DFT results

r²SCAN predicts that In3Se2 (C2/m) has a theoretical Eg of 0.0 eV.
DD-r2SCANH gives ordered K0.5Na0.5F (R-3m) a theoretical Eg of 10.1 eV.
PBEsol predicts that MgIn2ZnF6 (Fm-3m) has a volume per atom of 14 Å^3/atom.
PBEsol predicts that Sr2Ca4P3At3 (C2/m) has a static dielectric constant of 13.
PET-OMAD-S (machine-learned potential) predicts that Rh2PdAuNi4Ge4 (I4mm) (-0.8% biaxial strain in the (001) plane) has a volume per atom of 13 Å^3/atom.
optB88-vdW gives Hf4N2AsTe (P-6m2) (on the lattice of Hf4C2AsTe) a DOS within ~0.2 eV of EF of 0.419 states/eV per atom.
rVV10 gives ZrMo3S6Te2 (P3m1) an elastic stiffness c33 of 57.46 GPa, an elastic stiffness c44 of 9.14 GPa, a max. atomic spin moment ms of 0.047 μ_B and a ν_VRH of 0.291.
AM05 gives ordered LiTa0.5Nb0.5O3 (Amm2) (+1% biaxial strain in the (001) plane) a volume per atom of 14 Å^3/atom.